Crystal, Theory, Remark, Static relative permittivity of the film normal to the interface
TiN(100) covered by trigonal La2O3(0001), r2SCAN+rVV10, this method missed its lab check, 25.5
TiC(100) covered by ferroelectric orthorhombic HfO2(100), r2SCAN+rVV10, this method missed its lab check, 18.6